Crystal  Space group  Case  Method  Remark  Result
α-quartz SiO2  P3221  interstitial silicon (Si_i), charge +3, spin 1/2, about C1 symmetry, nucleus: O with 2 Si at 1.58 to 1.67 Å, 1.58 Å from the atom with the most spin  r²SCAN on HSE06 geometries  this charge is never the stable one; in a test radical the isotropic part was over 25% off the all-electron value  isotropic ¹⁷O hyperfine coupling a -77.0 MHz; axial ¹⁷O hyperfine coupling b (A∥ = a + 2b) -9.03 MHz
Ru(0001)-(2×2) with 0.25 ML of O in hcp sites  -  surface Ru atom (bonded to 9 Ru, and to N of the adsorbate; 1.1 Å below the adsorbate-free surface's top heavy atom; one of 2 alike) beside intact adsorbed Mo(NMe2)4, adsorbed at an areal density of 0.99/nm²  r²SCAN+rVV10  partly dissociated, with a bond stretched by over 18%  shortest bond length Ru-Ru 2.64 Å; longest bond length Ru-Ru 2.74 Å; bond length Ru-N (to the adsorbate) 2.25 Å
monoclinic indium gallium zinc oxide (InGaZnO4)  P2/m  osmium-on-gallium substitution (Os_Ga), cation-ordered structure, lowest-energy configuration for each charge state  HSE06  the spin is unsure; not checked against measurements  relaxation volume (charge +1, Fermi level at the valence band top) 6.6 Å³; relaxation volume (charge +1, Fermi level at the conduction band bottom) 10.3 Å³; slope of the formation energy with tensile biaxial strain in the (001) plane (charge +1, Fermi level at the valence band top) 19 meV/%; slope of the formation energy with tensile strain under uniaxial stress along [100] (charge +1, Fermi level at the valence band top) -2 meV/%
fluorinated monoclinic HfO2(-111), with 18.3 F per nm²  -  ligand transfer F* + BBr3 → Br* + BFBr2, which hands Br to a top Hf atom (originally bonded to 5 F and 3 O), 1.31 nm² cell  transition-state theory on r²SCAN+rVV10  this method missed its lab check on barriers; a lower path may exist; a surface atom is also pulled from its site; the starting site has a lower form; the surface is metastable, as it has a lower form  log10 of the rate of crossing the barrier in s⁻¹ (from the gas at 1 Torr, per free site, 150 °C) -4.9; log10 of the rate of crossing the barrier in s⁻¹ (from the gas at 1 Torr, per free site, 250 °C) -3.8; log10 of the rate of crossing the barrier in s⁻¹ (from the gas at 1 Torr, per free site, 350 °C) -3.0; log10 of the rate constant of crossing the barrier in s⁻¹ (from the adsorbed state, 150 °C) 1.9; log10 of the rate constant of crossing the barrier in s⁻¹ (from the adsorbed state, 250 °C) 3.9; log10 of the rate constant of crossing the barrier in s⁻¹ (from the adsorbed state, 350 °C) 5.3